Q: What does r2SCAN+rVV10 give for Pt grown pseudomorphically on Zr(0001) (θ = 2 ML) (remark: the slab's magnetism may be an artefact)?
A: The work function is 5.82 eV, the shortest distance from the first layer to substrate Zr is 2.60 Å, the magnitude of the top layer's Hirshfeld spin moment per atom is 0.00 μB and the top layer's d-band centre relative to the Fermi level is -1.42 eV.

Q: What does HSE06 on r2SCAN geometries give for an O atom (bonded to 1 In and 2 Ga; to 1 In, 1 Ga and 1 Zn without the defect; 2.55 Å from the defect) at an O vacancy holding one H (charge -1; as H on metal; the missing O was bonded to 1 In, 1 Ga and 1 Zn; nearest metals Zn at 1.5 Å, Ga at 1.9 Å, In at 2.2 Å, Zn at 2.7 Å and In at 3.1 Å) in InGaZnO4 (amorphous, low density, 5.24 g/cm³) (remark: such values missed their lab check; a learned potential made the glass; metals trap two of the electrons, and in HSE06 such forms are almost never as stable as charge +1)?
A: The quadrupole coupling C_Q of ¹⁷O is 5.48 MHz.

Task: estimate the harmonic transition-state theory on rev-vdW-DF2 result for the formation of Hhfac* and CH3CH2O* from hfac* and CH3CH2OH* on Cu(111) (Hhfac: hexafluoroacetylacetone (enol), hfac: hexafluoroacetylacetonate) (remark: this method missed its lab check on barriers; a lower minimum lies just before the saddle).
Answer: log10 of the forward rate constant in s⁻¹ (200 °C, per site at unit coverages) 9.0, log10 of the forward rate constant in s⁻¹ (300 °C, per site at unit coverages) 9.3 and log10 of the forward rate constant in s⁻¹ (400 °C, per site at unit coverages) 9.6

Q: What does ωB97M-V//r2SCAN+rVV10 give for the reaction SiH2(g) → SiH2* (addition to dangling bonds; the Si atom bridges the two sites) at two neighbouring atoms of a step's edge (bare C and bare C) on otherwise H-passivated 4H-SiC(0001) surface with bilayer-high steps (cell cross-section 2.62 nm² parallel to the surface) (remark: not checked against measurements; a structure isn't fully relaxed)?
A: The reaction energy (from the separated reactants to the product) is -4.32 eV.

Q: What does DLPNO-CCSD(T)/CBS//B3LYP-D4 plus ωB97M-V/SMD solvation give for the aqueous cleavage of the Si-O bond of Si(OSiH3)2(OH)-OH (a cluster model of SiO2) by HF with H3O⁺ (3 further explicit waters, etchant at 1 mol/L, its parts already together, associative path) (remark: this method missed its lab check)?
A: The Gibbs energy of the reactant complex relative to the separated reactants (25 °C) is 25.4 kJ/mol, the Gibbs energy of the first transition state relative to the separated reactants (Si-F forms and H transfer, 25 °C) is 73.8 kJ/mol, the Gibbs energy of the first intermediate relative to the separated reactants (adduct, 25 °C) is 52.4 kJ/mol, the Gibbs energy of the second intermediate relative to the separated reactants (adduct, 25 °C) is 39.1 kJ/mol, the Gibbs energy of the third intermediate relative to the separated reactants (adduct, 25 °C) is 39.5 kJ/mol and the Gibbs energy of the fourth intermediate relative to the separated reactants (adduct, 25 °C) is 21.6 kJ/mol.

Task: estimate the harmonic transition-state theory on r2SCAN+rVV10//rev-vdW-DF2 result for breakdown of MoN(CO)2 already adsorbed on molybdenum (110) into MoN(CO)* and CO* (remark: the same calculation in rev-vdW-DF2 missed its lab check on barriers).
Answer: log10 of the forward rate constant in s⁻¹ (200 °C) 9.2, log10 of the forward rate constant in s⁻¹ (300 °C) 9.9, log10 of the forward rate constant in s⁻¹ (400 °C) 10.3 and log10 of the backward rate constant in s⁻¹ (300 °C, per site at unit coverages) 11.5

Task: estimate the scalar-relativistic r2SCAN result for an isolated pair of neutral Ne and W atoms (lowest electronic state found, head-on collision, by centre-of-mass energy) (remark: not checked against measurements; lacks spin-orbit coupling, which matters here).
Answer: distance of closest approach (at 1 eV) 2.135 Å, distance of closest approach (at 3 eV) 1.788 Å, distance of closest approach (at 10 eV) 1.475 Å, distance of closest approach (at 30 eV) 1.227 Å, distance of closest approach (at 100 eV) 0.943 Å and distance of closest approach (at 300 eV) 0.718 Å

Task: estimate the ωB97M-V without VV10//ωB97X-D3(BJ) result for gaseous MoOF2 (name: difluorooxomolybdenum) (remark: not checked against measurements).
Answer: mean static electronic polarizability 5.75 Å³

Task: estimate the PBE0-D3(BJ)/SMD//B3LYP-D4 with no outer waters result for the aqueous conversion of [Ga(C4H5NO2)(OH)(H2O)4]²⁺ (octahedral, singlet, ligand bound by 1 carbonyl O, protonated at amide N) to [Ga(C4H4NO2)(H2O)5]²⁺ (octahedral, singlet, ligand bound by 1 amide N) (balanced by liquid water; ligand, in any protonation state: succinimidate) (remark: not checked against measurements).
Answer: standard Gibbs energy change at 25 °C -14.3 kJ/mol

Q: What does r2SCAN ΔSCF on r2SCAN+rVV10 geometries give for a surface Hf atom (bonded to 7 O, and to Cl of the adsorbate; 2.0 Å below the adsorbate-free surface's top heavy atom) beside intact adsorbed Si2Cl6 on hydroxylated monoclinic HfO2(-111) surface (2.3 terminal OH/nm², 2.3 bridging OH/nm²) (surface coverage 0.76 nm⁻²) (remark: its lab check passed, but had no case like this; partly dissociated, with a bond stretched by over 18%; at best metastable, as a reacted form is lower; less sure for a transition metal in a compound)?
A: The core-level Hf 4f7/2 binding-energy shift (relative to the substrate's own line) is 0.25 eV, the initial-state part of the Hf 4f7/2 shift (relative to the substrate's own line) is 0.27 eV and the final-state (screening) part of the Hf 4f7/2 shift (relative to the substrate's own line) is -0.02 eV.

Q: What does RPBE//r2SCAN+rVV10 give for the removal of one surface atom as Al(g) on initially unpassivated aluminum (111) surface with oxygen adsorbed to an areal density of 14.5 atoms/nm² (simulation cell with a 0.83 nm² cross-section parallel to the surface) (remark: not checked against measurements; an upper bound)?
A: The removal energy (at the easiest site found, with any ligands taken from the surface) is 5.19 eV.

Task: estimate the a collision-limit estimate on CCSD(T)//PBE0-D3(BJ) result for the gas-phase reaction BH2F → BH2 + F (remark: not checked against measurements).
Answer: log10 of an upper bound on the high-pressure rate constant in s⁻¹ (200 °C) -60.7, log10 of an upper bound on the high-pressure rate constant in s⁻¹ (300 °C) -47.1 and log10 of an upper bound on the high-pressure rate constant in s⁻¹ (400 °C) -37.6

Task: estimate the r2SCAN+rVV10 result for the etch step (*O)Si(OH)3 + H3PO4(g) → *OH + Si(OH)3(OPO(OH)2)(g) (H3PO4 breaking the last Si-O back bond; once the site has reacted with 2 H2O) on SiO2(101) surface in the α-cristobalite phase with a silanol number of 4.9 OH/nm² (single silanols) (computational cell spanning 1.63 nm² in the surface plane) (remark: this method missed its lab check on barriers; a better way to the gas may need less).
Answer: overall barrier (largest rise from any state to a later one, desorption included) 1.94 eV

Q: What does ωB97X-D3(BJ) give for gaseous Sn(NMe2)4⁺ (doublet, cation of: tetrakis(dimethylamido)tin (TDMASn))?
A: The zero-point energy is 8.934 eV.

Q: What does r2SCAN+rVV10 with PBEsol's Born charges and ε∞ give for perovskite SrTiO3 with 1 Ti replaced by Ge in a supercell of 4 formula units (fully relaxed, space group P4/m, pseudocubic a ≤ b ≤ c, single-domain response at constant strain, 0 K) (remark: this method missed its lab check; omits the quantum motion that keeps real SrTiO3 non-polar)?
A: The mean static permittivity is 142, the static permittivity along a is 159, the static permittivity along b is 159 and the static permittivity along c is 109.

Q: What does r2SCAN meta-GGA give for interstitial H near the interface of nitrided SiO2 on 4H-SiC(11-20) (5.3 Å into the 4H-SiC from interface 2, bonded to 1 C + 1 Si at charge +1, bonded to 4 Si at charge -1) (remark: one site in one model; shallow levels aren't counted; its depth differs with its charge)?
A: The stable charge with the Fermi level at the VBM of 4H-SiC is 1 e and the stable charge with the Fermi level at the CBM of 4H-SiC is -1 e.

Q: What does r2SCAN+rVV10//rev-vdW-DF2 give for the ring-opening step C6(ring, ad) → C6(chain, ad) on the Al-terminated Al3Ta(110) slab (chain-C6: a chain of bare carbon atoms, ring-C6: a ring of bare carbon atoms) (remark: the same calculation in rev-vdW-DF2 missed its lab check; the surface itself rearranges)?
A: The activation barrier from the adsorbed reactant is 0.58 eV.

Q: What does transition-state theory on rev-vdW-DF2//r2SCAN+rVV10 give for the reaction Mo(PhEt)2 → Mo(PhEt)* + PhEt* (Mo(PhEt)2 = bis(ethylbenzene)molybdenum) at a full inhibitor layer of butanethiol (bound by BuSH → C4H9S* + ½ H2; 5.6 per nm²) on clean TiN(100) (A = 1.78 nm², P = 10 Pa) (remark: not checked against measurements; a structure isn't fully relaxed; from a constrained structure, not a true saddle; its electronic state is in doubt; the final products' energy is unknown; the inhibitors move aside, over an unknown barrier; the reference layer relaxed to a lower form; with estimated vibrations)?
A: The log10 of the net rate per site in s⁻¹, ignoring competing reactions (150 °C) is -115.3, the log10 of the net rate per site in s⁻¹, ignoring competing reactions (250 °C) is -93.6 and the log10 of the net rate per site in s⁻¹, ignoring competing reactions (350 °C) is -78.8.

Q: What does HSE06 hybrid DFT give for a Si atom (bonded to 1 H at 1.63 Å, 1 O at 1.64 Å and 2 Si at 2.35 Å; bonded to the added H; 2.8 Å into the Si from the interface) at a regular Si-Si bond with added H (charge +1; 1.9 Å into the Si from the interface) in a stack of SiO2 on Si(001) (model 2) (remark: one small model of the interface)?
A: The intrinsic-atomic-orbital (IAO) charge of Si (ground state) is 0.78 e.

Q: What does r2SCAN+rVV10 with PBEsol's Born charges and ε∞ give for Mg-substituted rutile TiO2 (8-f.u. supercell, 1 Mg_Ti, 1 oxygen vacancy) (most stable configuration found, (110)-oriented film, -2% in-plane biaxial strain, Cm symmetry, axes of the ideal rutile cell, a ≤ b, monodomain, fixed strain, 0 K) (remark: this method missed its lab check; for one orientation of the dopants; the cell is polar, so this may be a frozen ferroelectric's response; undoped rutile TiO2 comes out much too soft)?
A: The permittivity between fields of ±1 MV/cm (normal to the film) is 66.3, the polarization induced by 1 MV/cm (normal to the film, in the stiffer sense) is 5.47 μC/cm² and the energy density stored at 1 MV/cm (normal to the film, in the stiffer sense) is 2.66 J/cm³.

Task: estimate the scalar-relativistic Hartree-Fock result for the Te + Cs system (two neutral atoms in free space) (collision: head-on, energy: CM frame, electronic state: lowest found) (remark: not checked against measurements).
Answer: distance of closest approach (at 1 eV) 2.546 Å, distance of closest approach (at 3 eV) 2.360 Å, distance of closest approach (at 10 eV) 2.048 Å, distance of closest approach (at 30 eV) 1.707 Å, distance of closest approach (at 100 eV) 1.343 Å and distance of closest approach (at 300 eV) 1.037 Å

Q: What does ωB97X-D3(BJ) give for gaseous PHF2 (name: difluorophosphine)?
A: The harmonic wavenumber (mode 1 of 6 in ascending order) is 356 cm-1, the harmonic wavenumber (mode 2 of 6 in ascending order) is 854 cm-1, the harmonic wavenumber (mode 3 of 6 in ascending order) is 861 cm-1, the harmonic wavenumber (mode 4 of 6 in ascending order) is 983 cm-1, the harmonic wavenumber (mode 5 of 6 in ascending order) is 1030 cm-1 and the harmonic wavenumber (mode 6 of 6 in ascending order) is 2357 cm-1.

Q: What does r2SCAN meta-GGA give for 30° Shockley partials in BP in F-43m, #216 (Burgers vector 1/6⟨112⟩, line along ⟨110⟩, glide plane (111), core structure: shuffle set, without the glide set's core column, dipole array with cores 15 Å apart) (remark: not checked against measurements)?
A: The core energy (core radius b, mean of the B and P cores) is 0.946 eV/Å, the line energy (core, elastic and stacking fault parts, mean of the B and P cores) is 1.501 eV/Å, the prelogarithmic elastic factor is 0.300 eV/Å and the excess volume per unit length (mean of the B and P cores) is 3.0 Å³/Å.

Task: estimate the LAK result for YNiIn2 in Cmcm, #63 (at the r2SCAN equilibrium geometry, lattice constants ordered a < c < b).
Answer: ballistic conductance per area (across the (001) plane) 0.312 ×10¹⁵ S/m², ballistic conductance per area (across the (100) plane) 0.461 ×10¹⁵ S/m², ballistic conductance per area (across the (010) plane) 0.324 ×10¹⁵ S/m², ballistic conductance per area (across the (110) plane) 0.452 ×10¹⁵ S/m², ballistic conductance per area (across the (101) plane) 0.430 ×10¹⁵ S/m² and ballistic conductance per area (across the (011) plane) 0.347 ×10¹⁵ S/m²